DFT results

| crystal | space group | system | functional | lowest optical phonon at the zone centre (negative if imaginary) [cm⁻¹] |
|---|---|---|---|---|
| LaScPt$_{2}$Zn | I$\bar{4}$m2, no. 119 | +1.5% biaxial strain in the (001) plane | r2SCAN meta-GGA | 69.21 |
| Rh$_{2}$CuAl | Fm$\bar{3}$m, no. 225 | - | HSEsol | 199.3 |
| MgCoGe | P4/nmm, no. 129 | +1.5% biaxial strain in the (001) plane, other dimensions held | optPBE-vdW | 130.3 |
| CdGa2Se4 | P-42m | on the lattice of MgGa2Se4 | HSE06 hybrid DFT | 60.54 |